DFT results

Within GGA-PBEsol, La4CrWO12 in Amm2 is found to have a mean distance from W to its 4 nearest neighbours of 1.780 Å.
Within GGA-PBE, monoclinic Bi$_2$In$_2$Ni$_3$ in No. 12 is found to have a volume of 20.2 Å³ per atom.
Within LDA, the (100) surface of PtNiSi2 in Pmn21 (3.5 Å film) is found to have a mean distance to the nearest neighbour of 2.344 Å, a distance between the film's outermost nuclei of 2.594 Å and a shortest distance between two atoms of 2.344 Å.
The (0001) surface plane of hexagonal Ni$_3$Hf in No. 194 (6.4 Å film) was studied in GGA-PBE, where its surface energy equals 2.02 J/m².
The (11-20) surface plane of alpha-molybdenum diboride in No. 191 (7.5 Å film) was studied in vdW-DF-cx, where its work function equals 5.39 eV.
A neutral Cl vacancy (5-fold site) in Suzuki-type MnNa$_6$Cl$_8$ (30-atom cell) was studied in GGA-PBEsol, where its mean outward shift of the defect site's first shell of neighbours equals 0.010 Å and its largest shift of a host atom equals 0.135 Å.
tetragonal PtLiNaH$_4$ in No. 119 was studied in GGA-PBEsol (remark: doubtful), where its hole mass (harmonic mean over directions) equals 1.665 m_e.
rhombohedral ordered In$_{0.5}$Al$_{0.5}$Sb in No. 160 was studied in LDA, where its volume equals 31.1 Å³ per atom.